Computed values

Crystal & Space group & Method & Remark & Relative energy vs. I$\bar{4}$2d ordering [meV atom⁻¹] \\
\hline
SnZnAs$_2$ & Pmm2 & PET-OMAD-S (machine-learned potential) & - & 0.357 \\
AlLiO$_2$ & Aem2 & MS2 & doubtful: it includes the strain energy of another functional's geometry & 91.88 \\
ZnAgTe$_2$ & Cm & BEEF-vdW & doubtful: it includes the strain energy of another functional's geometry & -9.451 \\